Simulation summary

We ran PET-OMat-S (machine-learned potential) on trigonal PdNi3Au3In3 (space group P3m1) and found that its bulk modulus K is 111 GPa.
We ran DFT (PBEsol) on tetragonal YGe2 (space group I41/amd) and found that its bulk modulus K is 78 GPa.
We ran DFT (PBEsol) on rhombohedral CsRbBr2F4 (space group R-3m) and found that its bulk modulus K is 18 GPa.
When Li4SnS4 (space group I-42m) is calculated with PET-OMAD-S (machine-learned potential), the bulk modulus K is 21 GPa.
We ran PET-OMat-S (machine-learned potential) on MnCoNi2 (space group C2/m) and found that its bulk modulus K is 135 GPa.
We ran MACE-MPA-0 (machine-learned potential) on monoclinic CsO2I (space group C2/c) and found that its bulk modulus K is 16 GPa.
When IrPd3 (space group Pm-3m) is calculated with SOGGA, the bulk modulus K is 261 GPa.
When monoclinic PbCuF4 (space group C2/m) is calculated with DFT (PBEsol), the bulk modulus K is 48 GPa.